RPBE on r2SCAN+rVV10 geometries predicts that a shorted capacitor of polar (Pca21) Hf0.5Zr0.5O2 (001) between Ti-ended TiN(111) electrodes (8 cation planes thick, ordered alloy, rock-salt TiN strained to fit the film, abrupt single-domain model, polarization counted from cubic fluorite, with Nb in place of the metal of the electrode's first plane at its top interface, polarized away from the top interface) (remark: not checked against measurements; the film became distorted at an interface; the reference film became distorted at an interface) has a modification-induced shift of the top electron barrier height relative to the unmodified interface of 0.06 eV.
r2SCAN+rVV10 gives a wurtzite-phase Al0.67Sc0.33N (0001) layer between two grounded Ti-terminated TiN (111) contacts (8-cation-plane film with zigzag chains of the minority cation, rock-salt TiN strained to the film lattice, abrupt single-domain model, top interface with Mo substituted for the electrode's first-plane metal, P directed toward it) (remark: not checked against measurements; the electrode is strained by up to 5.6%) a modification-induced shift of the top electron barrier height relative to the unmodified interface of -0.09 eV.
r2SCAN+rVV10 predicts that a short-circuited metal-insulator-metal stack (metal: Mo(110), insulator: wurtzite Al0.67Sc0.33N(0001)) (8 cation planes thick, ordered alloy with zigzag chains of the rarer cation, bcc Mo strained to fit the film, abrupt single-domain model, with W in place of the metal of the electrode's first plane at its top interface, polarized toward the top interface) (remark: not checked against measurements) has a modification-induced shift of the top electron barrier height relative to the unmodified interface of 0.07 eV.
TASK on r2SCAN+rVV10 geometries gives an orthorhombic (Pca2_1) Hf0.5Zr0.5O2(001) ferroelectric capacitor with W(110) electrodes at zero bias (film 8 cation planes thick, ordered alloying, bcc W at the film's in-plane lattice constant, sharp monodomain, cubic fluorite reference for P, Ru monolayer substituting the top electrode's film-side first plane, polarization pointing from the bottom interface toward the top) (remark: not checked against measurements; an electrode reconstructed) a modification-induced shift of the top electron barrier height relative to the unmodified interface of 0.47 eV.